ZnPdZr2 [P4/mmm] by r2SCAN → CIE L* 77, CIELAB a* 1, b* value 9, metric chroma C*_ab 9
In5AuRh6 [Cmmm] by r2SCAN → CIE L* 78, CIELAB a* -1, b* value 5, metric chroma C*_ab 5
Mg5SrGe2 [Immm] by r2SCAN → CIE L* 80, CIELAB a* -2, b* value 0.00, metric chroma C*_ab 2
CoS (cobalt(II) sulfide) [P4/nmm] by r²SCAN+rVV10 → CIE L* 74, CIELAB a* -4, b* value 4, metric chroma C*_ab 6
ScAu3Al7 [R-3c] by r2SCAN → CIE L* 80, CIELAB a* 0.00, b* value -2, metric chroma C*_ab 2
Pd6LiSi4 [P-6m2] by r2SCAN → CIE L* 74, CIELAB a* 3, b* value -3, metric chroma C*_ab 4
Rh2Mg4Y [P42/mnm] by r2SCAN → CIE L* 83, CIELAB a* 1, b* value 2, metric chroma C*_ab 3
Al2CuY [R-3m] by r2SCAN → CIE L* 78, CIELAB a* -1, b* value -1, metric chroma C*_ab 1
ThNi2Al3 [P6/mmm] by r2SCAN → CIE L* 78, CIELAB a* 1, b* value 9, metric chroma C*_ab 9
Pd12La4Ge [Im-3m] by r2SCAN → CIE L* 73, CIELAB a* -1, b* value -3, metric chroma C*_ab 3
Mo3Ta2Ti2 [C2/m] by r2SCAN → CIE L* 79, CIELAB a* 1, b* value 2, metric chroma C*_ab 2
Cu3Pd3B [Fd-3m] by r2SCAN → CIE L* 82, CIELAB a* -4, b* value 3, metric chroma C*_ab 5